DFT results

crystal  symmetry  case  functional  remark  result
rhombohedral Pb2Ge2STe3  R3m  +2.4% biaxial strain in the (0001) plane  PET-OMat-S (machine-learned potential)  -  E_strained − E_unstrained 5.932 meV per atom; average in-plane normal stress (+ tensile, − compressive) 1.283 GPa
hexagonal lead monotelluride  P63/mmc  -1.6% uniaxial strain along [11-20]  MS2  -  E_strained − E_unstrained 0.903 meV per atom; axial stress under uniaxial loading (tensile positive) -0.525 GPa
rhombohedral RbLi2YCl6  R-3  +1.8% shear strain between [0001] and [1-100]  PET-OMAD-S (machine-learned potential)  -  E_strained − E_unstrained 0.153 meV per atom; shear component of the stress tensor 0.097 GPa
monoclinic AgSeO3  P21/m  +4.5% biaxial strain in the (001) plane  PBEsol  -  E_strained − E_unstrained 17.67 meV per atom; average in-plane normal stress (+ tensile, − compressive) 4.643 GPa
CuGaSeTe  I212121  +1.6% biaxial strain in the (100) plane  vdW-DF3-opt2  -  E_strained − E_unstrained 2.157 meV per atom; average in-plane normal stress (+ tensile, − compressive) 1.068 GPa
triclinic BaCu2GeS3Se  P1  +2% biaxial strain in the (100) plane, other dimensions held  r2SCAN  doubtful: two programs disagree under PBEsol  E_strained − E_unstrained 6.149 meV per atom
cubic aluminium nitride  Fm-3m  +1.6% uniaxial strain along [111]  PBEsol  -  E_strained − E_unstrained 4.315 meV per atom; axial stress under uniaxial loading (tensile positive) 10.48 GPa
Cu2CrS4  P-42m  -1% biaxial strain in the (001) plane  LDA  -  E_strained − E_unstrained 1.976 meV per atom; average in-plane normal stress (+ tensile, − compressive) -1.518 GPa
2H-barium nickel trioxide  -  +1.5% biaxial strain in the (10-10) plane, other dimensions held  MACE-MPA-0 (machine-learned potential)  -  E_strained − E_unstrained 4.998 meV per atom; average in-plane normal stress (+ tensile, − compressive) 3.842 GPa
rhombohedral ordered HgSe0.75Te0.25  R3m  -1.2% biaxial strain in the (11-20) plane  PET-MAD-S 1.6 (machine-learned potential)  -  E_strained − E_unstrained 1.748 meV per atom; average in-plane normal stress (+ tensile, − compressive) -0.773 GPa
triclinic BaAl2SiSe6  P1  +2.4% biaxial strain in the (010) plane  PBEsol  -  E_strained − E_unstrained 4.915 meV per atom; average in-plane normal stress (+ tensile, − compressive) 1.209 GPa
orthorhombic Mg2ZnO3  Immm  -0.8% uniaxial strain along [001]  r2SCAN  -  E_strained − E_unstrained 0.601 meV per atom; axial stress under uniaxial loading (tensile positive) -2.426 GPa
tetragonal AZTS  I-42m  -1% biaxial strain in the (110) plane  vdW-DF3-opt1  -  E_strained − E_unstrained 1.784 meV per atom; average in-plane normal stress (+ tensile, − compressive) -0.995 GPa
chalcopyrite MgSiP2  I-42d  +2.25% shear strain between [100] and [001]  PBEsol  -  E_strained − E_unstrained 1.624 meV per atom; shear component of the stress tensor 1.117 GPa
Mg2CdZnO4  R3m  +2% uniaxial strain along [0001]  MACE-MPA-0 (machine-learned potential)  -  E_strained − E_unstrained 3.102 meV per atom; axial stress under uniaxial loading (tensile positive) 4.681 GPa
rhombohedral SnGeSSe  R3m  +4.5% biaxial strain in the (0001) plane  r2SCAN  -  E_strained − E_unstrained 21.54 meV per atom; average in-plane normal stress (+ tensile, − compressive) 3.230 GPa